Calculated properties

compound & space group & method & enthalpy of formation [eV/atom] \\
\hline
trigonal Sr5Nb4O15 & #165 & HSE06 & -3.03 \\